PdAuIn3 (space group P2/c), 2 + 2 superlattice by r2SCAN → mass per unit volume 10.13 g/cm³, nearest-neighbor distance averaged over all atoms 2.760 Å, lattice constant a 5.651 Å, b-axis lattice constant 9.255 Å, c-axis length 8.120 Å, conventional-cell β 90.91 deg
Cu2AlGaO4 (space group P2/c), 2 + 2 superlattice by SevenNet-l3i5 (machine-learned potential) → formation enthalpy -1.7 eV atom⁻¹
Cr4AlGa (space group P4/mmm), 1 + 1 superlattice by PBEsol (remark: doubtful) → volume 12 Å³/atom
PbS2 (space group Pnnm, No. 58) by LDA → optical absorption threshold at 10 per micron 1.086 eV, reflectivity at 589 nm 33.32 %, real refractive index (589 nm) 3.498, Im(ñ) at 589 nm 0.867, real refractive index (193 nm) 1.711, Im(ñ) at 193 nm 1.631
Ga8La2MgCa (space group P-4m2, No. 115), 2:2 superlattice by HSE12 → volume 21 Å³/atom
La2Se3 (space group P2_1/m, No. 11) by PBEsol+D3(BJ) (remark: doubtful: it includes the strain energy of another functional's geometry) → formation enthalpy -1.9 eV atom⁻¹ [experimental value: La2Se3 (cubic, I-43d): formation enthalpy -933 kJ/mol, or -1.934 eV/atom (298 K)]
SmBiO2Br2 (space group P4mm), 1 + 1 superlattice by OFR2 (remark: doubtful: it includes the strain energy of another functional's geometry) → formation enthalpy -2.1 eV atom⁻¹
Mn2HfP2 (space group I4/mmm, No. 139) by LDA (VWN) → DOS within ~0.4 eV of EF 0.728 states/eV per atom
MnCo (space group Cmcm) by r2SCAN → lattice constant a 2.401 Å, b-axis lattice constant 17.60 Å, c-axis length 3.843 Å, mass per unit volume 9.316 g/cm³, nearest-neighbor distance averaged over all atoms 2.347 Å, average distance between Co and its 11 nearest neighbours 2.403 Å
FeNbTa (space group Fmmm, No. 69) by PBEsol (remark: doubtful: the average over energy may be far from the value at the Fermi level itself, and can even change the other way) → DOS within ~0.4 eV of EF 1.164 states/eV per atom
CrO2 (space group R3m) by LAK (remark: doubtful: it includes the strain energy of another functional's geometry) → formation enthalpy -1.6 eV atom⁻¹ [experimental value: CrO2 (P42/mnm): formation enthalpy -598 kJ/mol (298 K)]
NiAl2 (space group Fm-3m) by LDA → formation enthalpy -0.5 eV atom⁻¹
NbTaN2 (space group Pmm2, No. 25), 1:1 superlattice by LDA (VWN) → DOS within ~0.4 eV of EF 0.148 states/eV per atom
hexagonal close-packed Sn by GW (G0W0@PBEsol) → DOS within ~0.4 eV of EF 0.520 states/eV per atom
InScN2 (space group Pmm2, No. 25), 3:3 superlattice by PBEsol (remark: doubtful) → one-third of the trace of the high-frequency dielectric tensor 7.270, zero-frequency electronic refractive index (directional average) 2.696
Cu5RhMoTa (space group Amm2, No. 38), 1:1 superlattice by HSE03 → computed Eg 0.0 eV